Simulation summary

monoclinic Cu1 Ga2 In2 O8 Zn1 (Pm) | TM | magnetic moment: 0.07 μB/atom
tetragonal Ba1 Pt1 Si3 (I4mm), Au_Pt defect, 1/5 substitution | AM05 (remark: doubtful: it includes the strain energy of another functional's geometry) | substitution energy: 1.13 eV
tetragonal C2 Si1 Ti1 (P-4m2) | PBEsol | volume: 11.6 Å³/atom
trigonal Mn3 Rh1 Se8 (P-3m1) | HSE06 | magnetic moment: 0.69 μB/atom
tetragonal F1 H2 K2 Rb1 (I4/mmm) | LDA | hole mass (harmonic mean over directions): 1.276 m_e
Ba3LaO4 (C2/m), (010) surface, 7.5 Å film | r²SCAN | mean distance to the nearest neighbour: 2.402 Å | distance between the film's outermost nuclei: 6.237 Å | shortest distance between two atoms: 2.235 Å
tetragonal ordered Ta0.2Nb0.8Mo (P4/mmm), Nb_Ta (q = 0) defect, vs. pure elements, 40 atoms/cell | PBEsol | formation energy: 0.14 eV
orthorhombic Al1 Pd1 Pt2 (Fmmm) | HSE06 | density of states within about 0.4 eV of the Fermi level: 0.411 states/eV per atom
(0 0 1)-oriented monoclinic O6 Sr1 V2 surface (C2/c), thickness t = 11.2 Å | PBEsol+U | ionization potential: 6.29 eV
(0 1 0)-oriented monoclinic Ge4 Pt2 Rh1 surface (C2/m), thickness t = 6.7 Å | SevenNet-0 (machine-learned potential) | surface energy: 0.85 J/m2
(1 0 0)-oriented tetragonal P1 Si1 Ta1 surface (P4/nmm), thickness t = 6.8 Å | PET-OMat-S (machine-learned potential) | surface energy: 2.03 J/m2
(1 1 0)-oriented half-Heusler ScNiBi surface, thickness t = 8.7 Å | LDA | ionization potential: 4.04 eV
Mn5Fe2Ni3 (Cmmm) | PBEsol+DMFT | largest lasting moment of a d shell in the paramagnet: 3.485 μB | largest instantaneous moment of a d shell: 3.650 μB
(0 1 0)-oriented orthorhombic Cd6 S1 Se5 surface (Cmmm), thickness t = 16.8 Å | PBEsol (remark: doubtful) | work function: 5.13 eV
monoclinic ordered Hg0.25Zn0.75S0.75Te0.25 (Cm), In_Hg defect, 1/4 substitution | HSE06 | calculated gap between filled and empty levels: 0.000 eV
monoclinic ordered Sc1.5In0.5HfN3 (Pm) | r²SCAN | lattice constant a: 5.568 Å | lattice constant b: 3.205 Å | lattice constant c: 7.858 Å